Calculated properties

| Crystal | Case | Method | Remark | Result |
|---|---|---|---|---|
| TiI adsorbed on the Al-terminated Al3Ti(110) surface pre-covered by 10.7 C nm⁻² | supercell area of 1.4 nm² | rev-vdW-DF2 | the surface itself rearranges; the layer has a lower arrangement that the search missed; may include a further rebuilding of the surface | work function shift upon adsorption -0.05 eV; wavenumber of the stiffest harmonic adsorbate mode 308 1/cm |
| bis(cyclopentadienyl)magnesium adsorbed on a bare Al(111) slab | adsorbed without dissociation, 0.91/nm² | r²SCAN+rVV10 | - | Δφ upon adsorption -0.46 eV |
| cyclo-CCCCHCHCH adsorbed on the Si/Ti-terminated Ti5Si3(0001) surface | - | rev-vdW-DF2 | the program warned about an electronic state | ΔΦ (after minus before adsorption) at one adsorbate per 1.44 nm² -0.24 eV; wavenumber of the stiffest harmonic adsorbate mode 3097 1/cm |
| RuO4 on unpassivated, bare Ti(0001) | adsorbed without dissociation, 0.84/nm² | r²SCAN+rVV10 | partly dissociated, with a bond stretched by over 18%; the slab's magnetism is unchecked; the slab's magnetism is probably much exaggerated; at best metastable, as a reacted form is lower in r2SCAN+rVV10 | Δφ upon adsorption 0.52 eV; adsorbate spin magnetic moment from Hirshfeld partitioning (absolute value) 0.07 μB |
| Mo(PhEt)2 adsorbed on Mo(110) precovered with 4.6 NH per nm² | 1.75 nm² cell, PhEt: ethylbenzene | rev-vdW-DF2 | - | work function shift upon adsorption -0.41 eV |
| TiCl4 on the Al-terminated (110) surface of γ-TiAl bearing 19.0 Ti atoms per nm² | supercell area of 1.37 nm² | rev-vdW-DF2 | the surface itself rearranges; the layer rearranges into a lower form than its reference; an adsorbed state may be short-lived; it may split as it lands | work function shift upon adsorption 0.13 eV; wavenumber of the stiffest harmonic adsorbate mode 263 1/cm |
| atom of iodine bound to the aluminum-terminated (110) face of Al3Ta already covered with 9.3 carbon atoms per square nanometer | supercell area of 1.4 nm² | rev-vdW-DF2 | the surface itself rearranges; the layer has a lower arrangement that the search missed; the search may have missed a lower arrangement of the layer; may include a further rebuilding of the surface | work function shift upon adsorption 0.12 eV; wavenumber of the stiffest harmonic adsorbate mode 118 1/cm |